With DFT-PBEsol, we obtain for Ag substituting for Pt in L12 TiPt3 (Pm-3m) (1 in 24) a lattice constant a of 3.902 Å, an average distance from the impurity site to the 12 nearest atoms of 2.778 Å and a relative change in volume per atom of 0.328 %.
Calculations on AgPtCu (P3m1) with DFT (LDA) yield an electronic density of states near the Fermi level (within about 0.4 eV) of 0.373 states/eV per atom.